Computed values

PdCo2 (space group P-3m1), (10-10) surface, 9.1 Å film
functional: MACE-MPA-0 (machine-learned potential)
surface energy: 1.85 J/m2